Computed values

DFT-r2SCAN predicts that an O vacancy holding one H in amorphous InGaZnO4 (charge 0, with H bonded to Zn at 1.69 Å, Zn at 1.77 Å, and 2.63 Å from the nearest O) (remark: a learned potential made the glass) has a H Bader charge of -0.42 e.
r2SCAN+rVV10 predicts that substitutional Ge on the W site in freestanding 2H-WS2 monolayer (remark: a lower bound, as the guest's own compounds aren't counted; not checked against measurements) has a neutral dopant formation energy in W-rich conditions with diamond-structure Ge as the dopant reference of 5.38 eV and a neutral dopant formation energy in S-rich conditions with diamond-structure Ge as the dopant reference of 2.83 eV.
ωB97M-V//r2SCAN+rVV10 gives a neutral Ge atom on Si's site in H-terminated Si(001)-(2×1) under +1.5% in-plane strain (slab model with a 2.44 nm² lateral cell) (remark: r2SCAN+rVV10 missed its lab check) an energy change on moving the atom from the ninth layer to the top layer of 0.12 eV, an E_seg(9→2), negative = favourable of -0.02 eV, an E_seg, 9th → 3rd layer, between dimer rows (negative if favorable) of -0.04 eV, a third-layer segregation energy under a dimer row, referenced to the ninth layer, negative if favourable of 0.04 eV, a fourth-layer segregation energy between the dimer rows, referenced to the ninth layer, negative if favourable of -0.04 eV and a ΔE_seg (L9 → L4, sub-dimer-row site), <0 favourable of 0.03 eV.
r2SCAN-D4//ωB97X-D3(BJ) predicts that the gas-phase dissociation AlH2(SMe) → AlH(SMe) + H (remark: not checked against measurements) has a bond dissociation energy at 0 K of 3.38 eV.
r2SCAN on r2SCAN+rVV10 geometries gives a freestanding ZrO2 membrane with (100) faces and 8 cation layers, derived from the antipolar orthorhombic Pbca polymorph (indexed with a = 10.1 Å, b = 5.3 Å, c = 5.1 Å, no adsorbates) (remark: not checked against measurements) a surface energy σ (mean of both faces) of 1.88 J/m2, a total energy relative to the bulk m-phase (P21/c) of 431.4 meV per cation, a total energy of the corresponding bulk phase relative to the bulk m-phase (P21/c) of 39.8 meV per cation and a magnitude of the vacuum potential step across the slab of 0.00 eV.
rev-vdW-DF2 predicts that an ordered monolayer of the carboxylic acid C13H26O2 (R-COOH → RCOO* + H*, R = dodecyl, H* on a surface anion) on bare Cu2O(111) surface (4.84 molecules/nm², 3 per cell) (remark: a non-stoichiometric surface may be more stable; not every molecule is bonded to the surface; protons moved, so the layer isn't quite the equation's product; includes a rearrangement of the surface) has a total number of gauche linkages in the tails of 0 per cell, a mean molecule–substrate bond count of 0.67 per molecule and an avg. bond length, adsorbate O to substrate Cu of 1.85 Å.
transition-state theory on RPBE with r2SCAN+rVV10's prefactor gives an isolated Ir adatom at an Ta-alloyed B-type step edge on Ir(111) (Ta in alternate edge sites) (remark: the same calculation in r2SCAN+rVV10 missed its lab check on barriers; the added element's arrangement is assumed) a hop frequency per pathway along the bottom of the step at 25 °C of 2.2e-05 s⁻¹, a hop frequency per pathway along the bottom of the step at 100 °C of 0.053 s⁻¹, a hop frequency per pathway along the bottom of the step at 250 °C of 380 s⁻¹ and a hop frequency per pathway along the bottom of the step at 400 °C of 52000 s⁻¹.
PBE0-D3(BJ) predicts that the gas-phase reaction Pb(OMe)4 → PbH(OMe)3 + HCHO (remark: not checked against measurements) has a one-step enthalpy of the transition state relative to the reactants at 298 K of 174.7 kJ/mol and a one-step activation entropy at 298 K and 1 bar of -11 J/(mol K).